Simulation summary

| Compound | Symmetry | System | experimental value | Method | Remark | Result |
|---|---|---|---|---|---|---|
| monoclinic CdZn₅S₃Se₃ | Cm | neutral point defect S(Se) (site 3 of 3), 36-atom supercell, referenced to the pure elements | - | vdW-DF-cx | doubtful: it includes the strain energy of another functional's geometry | formation enthalpy -0.43 eV |
| hexagonal platinum telluride Pt₂Te(101̄0) | P6₃/mmc | slab thickness = 13.5 Å | - | r²SCAN+SOC | - | calculated band gap Eg 0.00 eV |
| SrIrZnGa | R3m | neutral Sr vacancy, 32-atom cell | - | DFT (r2SCAN) | - | electronic DOS in a window of about ±0.4 eV centered on the Fermi energy 0.451 states/eV per atom |
| orthorhombic Co-Ni-Cu compound Co₃NiCu₃(0 1 0) | Imm2 | slab thickness = 8.7 Å | - | DFT (PBEsol) | - | calculated band gap Eg 0.00 eV |
| trigonal zirconium titanium tin sulfide ZrTi₂Sn₂S₁₀ | P3m1 | neutral point defect Zr(Ti) (site 2 of 2), 45 atoms per supercell | - | HSE06+D3(BJ) | - | calculated largest gap near EF 1.274 eV; calculated ε(lowest unoccupied) − ε(highest occupied) 1.274 eV |
| tetragonal Y-Rh-Au compound Y₄Rh₃Au | P4/mmm | neutral point defect V(Y) (14-fold site), 32-atom supercell, referenced to the pure elements | - | hybrid DFT (HSE06) | doubtful: it includes the strain energy of another functional's geometry | formation enthalpy 3.21 eV |
| hexagonal Cu-Al compound Cu₅Al(101̄0) | P6̄2m | slab thickness = 3.8 Å | - | DFT (r2SCAN) | - | ⟨dNN⟩ 2.446 angstrom; film thickness measured between the outermost atomic centers 2.419 angstrom; shortest interatomic distance 2.416 angstrom |
| orthorhombic zirconium zinc oxide Zr₃ZnO | Cmcm | - | - | hybrid DFT (HSE06) | - | electronic DOS in a window of about ±0.2 eV centered on the Fermi energy 0.445 states/eV per atom |
| ramsdellite TiO₂ | - | point defect Cu(Ti), sublattice concentration 1/8 | undoped TiO2 (phase not stated): band gap 3.01 eV | hybrid DFT (HSE06) | - | calculated largest gap near EF 1.984 eV; calculated ε(lowest unoccupied) − ε(highest occupied) 1.984 eV; net spin magnetization integrated over the cell 1 Bohr magnetons; maximum atom-resolved spin moment 0.663 Bohr magnetons |
| triclinic Na₄MoN₂O₂ | P1̄ | - | - | hybrid DFT (HSE06) | - | unit cell dimension a 5.847 angstrom; b-axis lattice constant 5.880 angstrom; unit-cell edge length c 8.858 angstrom |
| BaNi2P2O8 | R-3 | Sn substituting for P, 1 in 8 | - | DFT (PBEsol) | not the ground state; doubtful | net spin magnetization integrated over the cell 15 Bohr magnetons |
| monoclinic lanthanum copper selenide La₆CuSe₅(0 1 0) | C2/m | slab thickness = 6.4 Å | - | DFT (r2SCAN) | - | surface energy 0.90 J m-2 |
| monoclinic calcium gold silicide Ca₄Au₅Si₃ | Cm | neutral point defect V(Ca) (next to 6 Au, 4 Ca and 6 Si), 36 atoms per supercell | - | DFT (r2SCAN) | - | electronic DOS in a window of about ±0.4 eV centered on the Fermi energy 0.338 states/eV per atom |
| tetragonal Pt-Ni compound Pt₈Ni(0 0 1) | I4/mmm | slab thickness = 5.8 Å | - | DFT (PBEsol) | - | electronic DOS in a window of about ±0.2 eV centered on the Fermi energy 1.743 states/eV per atom; electron spin polarization in an energy window around EF -7.68 %; maximum atom-resolved spin moment 0.787 Bohr magnetons |
| monoclinic Mg₃Zn₅Se₄Te₄ | Pm | - | - | RS-DDH+SOC | - | calculated largest gap near EF 1.996 eV; calculated ε(lowest unoccupied) − ε(highest occupied) 1.996 eV |
| tetragonal Sn₁₄SiC | I4̄2m | - | - | DFT (LDA) | - | electronic DOS in a window of about ±0.4 eV centered on the Fermi energy 0.202 states/eV per atom |
| monoclinic barium silver chromium telluride BaAgCrTe₃(0 0 1) | P2₁/m | slab thickness = 9.5 Å | - | DFT (r2SCAN) | doubtful: it includes the strain energy of another functional's geometry | surface energy 0.32 J m-2 |
| trigonal HfZr₂S₄Se₂ | P3m1 | point defect La(Hf), sublattice concentration 1/4 | - | HSE06+D3(BJ) | doubtful | calculated largest gap near EF 1.211 eV; net spin magnetization integrated over the cell 0.000 Bohr magnetons; maximum atom-resolved spin moment 0.000 Bohr magnetons |
| TaMo3W2Al2 | I4mm | - | - | MACE-MPA-0 (machine-learned potential) | - | shear modulus (VRH average) 72.67 GPa; Young's modulus E in the Hill approximation 194.4 GPa; max. Γ phonon freq. (computed cell) 307.9 1/cm; E_mix (ref. Ta₂WAl and Mo₂WAl, both P4/mmm) -5.658 meV/atom; Voigt-Reuss-Hill Poisson ratio ν_VRH 0.338; isotropic aggregate VP 5.028 km s⁻¹ |
| cubic Ti-V-Mo-Co compound TiVMoCo(1 1 0) | F4̄3m | slab thickness = 10.5 Å | - | DFT (r2SCAN) | - | ⟨dNN⟩ 2.500 angstrom; film thickness measured between the outermost atomic centers 8.595 angstrom; shortest interatomic distance 2.405 angstrom |
| monoclinic magnesium tin telluride MgSn₅Te₆ | C2/m | - | - | DFT (r2SCAN) | - | heat of formation -0.37 eV/atom |
| tetragonal Ta-Co compound Ta₂Co | I4/mcm | point defect Bi(Ta), sublattice concentration 1/16 | - | BLYP | - | electronic DOS in a window of about ±0.4 eV centered on the Fermi energy 0.951 states/eV per atom |
| α-cristobalite BeF2 | P41212 | (001) surface, 5.0 Å film | - | DFT (r2SCAN) | - | E_vac − E_VBM 9.81 eV |
| Rh3Ga2Al2 | R-3m | Zn substituting for Al, 1 in 8 | - | r²SCAN+SOC | - | electronic DOS in a window of about ±0.4 eV centered on the Fermi energy 0.406 states/eV per atom |